Calculated properties

formula & theory & E − E_start [eV] \\
\hline
Si: silicon with 1 Cu and 1 Li added, in charge state +1, structure 2d4bb4 & r²SCAN & -1.24 \\